| formula | space group | theory | mean atomic volume at T = 300 K from a machine-learned force field with lattice vibrations [A^3/atom] |
|---|---|---|---|
| LuLa7 | Fm-3m | a learned potential, at 300 K with vibrations, on a structure that the potential relaxed and DFT didn't | 36.04 |